Simulation summary

r2SCAN+rVV10 run on free-standing (011) slab of nonpolar orthorhombic (Pbcn) Hf0.5Zr0.5O2 with 12 cation layers, indexing cell: 4.9 × 5.7 × 5.2 Å, cation order: alternating Hf/Zr planes, adsorbates: none (remark: not checked against measurements; the k-mesh can miss a band edge) finished: ionisation energy (face with the higher vacuum level) = 7.41 eV, ionisation energy (face with the lower vacuum level) = 7.02 eV, electron affinity (face with the higher vacuum level) = 3.08 eV, electron affinity (face with the lower vacuum level) = 2.69 eV, calculated band gap (counting any surface states) = 4.33 eV
HSE06 on r2SCAN+rVV10 geometries run on substrate-free HfO2 film 6 cation layers thick, cut parallel to the (110) plane of the tetragonal P42/nmc crystal, indexed with a = 3.6 Å, b = 3.6 Å, c = 5.2 Å, clean slab biaxially strained by +3%, symmetry fixed (remark: not checked against measurements; keeps its phase only while its symmetry is held; the k-mesh can miss a band edge) finished: ionisation energy (mean of both faces) = 7.80 eV, electron affinity (mean of both faces) = 3.03 eV, calculated band gap (counting any surface states) = 4.77 eV
one-shot HSE06 on r2SCAN+rVV10 orbitals and geometries run on free-standing (101) slab of nonpolar orthorhombic (Pbcn) ZrO2 with 8 cation layers, indexed with a = 5.0 Å, b = 5.6 Å, c = 5.2 Å, coverage of 3 H2O per 41 Å² on each surface (remark: this method missed its lab check; the Pbcn crystal isn't quite a minimum; sensitive to the arrangement of H; the k-mesh can miss a band edge) finished: ionisation energy (from the bulk band edge, mean of both faces) = 7.36 eV
r2SCAN+rVV10 run on a free-standing (001) film of 3 cation layers cut from anatase (I41/amd) TiO2, bare (remark: the same calculation in HSE06 missed its lab check; the k-mesh can miss a band edge) finished: ionisation energy (from the bulk band edge, mean of both faces) = 7.28 eV
one-shot HSE06 on r2SCAN+rVV10 orbitals and geometries run on substrate-free HfO2 film 6 cation layers thick, cut parallel to the (101) plane of the tetragonal P42/nmc crystal, indexed on a 3.6 × 3.6 × 5.2 Å cell, 1×2 cell, bare, doped with 2 Al for Hf and 1 O vacancy per 89 Å² cell, dopants in the outermost cation layer (remark: not checked against measurements; the k-mesh can miss a band edge) finished: ionisation energy (face near the dopants) = 7.74 eV, ionisation energy (far face) = 7.88 eV, electron affinity (face near the dopants) = 2.09 eV, electron affinity (far face) = 2.23 eV, calculated band gap (counting any surface states) = 5.65 eV
one-shot HSE06 on r2SCAN+rVV10 orbitals and geometries run on free-standing rock-salt (Fm-3m) MgO(110) slab with 10 cation layers, uncapped, biaxial strain: +2% (remark: this method missed its lab check; the k-mesh can miss a band edge) finished: ionisation energy (from the bulk band edge, mean of both faces) = 6.51 eV